Calculated properties

Formula	Symmetry	Case	Functional	Result
Ba2AuIn3	Cm, No. 8	at 8 GPa	DFT (LDA)	atomic volume 25.0 A^3/atom
Mg2EuAs2	P-3m1, No. 164	-1% biaxial strain in the (0001) plane	DFT-PBEsol	N(E) within ~0.2 eV of E_F 1.068 states/eV per atom; spin polarization near the Fermi level 98.64 %; highest spin moment of any atom 6.813 μB; strain energy 1.800 meV atom⁻¹; average in-plane stress (tensile positive) -1.242 GPa